Computed values

| Formula | Symmetry | Case | Method | Result |
|---|---|---|---|---|
| monoclinic HfO2 | - | nitrogen substitutional on oxygen (NO) (4-fold site), substitution level 1/16 | r²SCAN | substitution energy E_sub 5.63 eV |
| LiZrTa | P63/mmc | - | PET-OMat-S (machine-learned potential) | mean atomic volume 18.0 Å³/atom |
| InAlNSb | R3m | (11-20) surface, 3.9 Å film | PBE | average nearest-neighbor distance ⟨d_NN⟩ 2.087 Å; geometric slab thickness excluding atomic radii 3.212 Å; shortest interatomic contact 1.804 Å |
| K4Ag2NbVS8 | F222 | - | SevenNet-l3i5 (machine-learned potential) | highest Gamma-point phonon wavenumber of the calculated cell 452.1 1/cm; mixing enthalpy with respect to Fddd K2AgVS4 and Fddd K2AgNbS4 -0.040 meV/atom |
| AlBN2 | - | 2D slab | PBE+D3(BJ) | calculated electronic band gap 3.31 eV |
| HfRu | R-3m | - | LDA | mean density of states in a window of roughly ±0.4 eV centred on E_F 0.265 states/eV per atom |
| Cd2SSe | R-3m | - | PBE | mean density of states in a window of roughly ±0.4 eV centred on E_F 0.116 states/eV per atom |
| Ge2Bi2Se5 | P-3m1 | 2D slab, 2-layer slab | LDA | IP 5.55 eV |
| Li2TaNbO6 | R3 | molybdenum substitutional on tantalum (MoTa), substitution level 1/4 | PBEsol | net spin magnetic moment per cell 0.998 μ_B |
| Y2InGa3N6 | P31m | - | HSE06@PBE | calculated electronic band gap 2.08 eV |
| ZrSe2 | P21/c | (100) surface, 12.8 Å film | PBEsol | surface energy 0.51 J/m^2 |
| GaTeCl | Pnnm | 2D slab, 2-layer slab | PBE+D3 | IP 6.55 eV |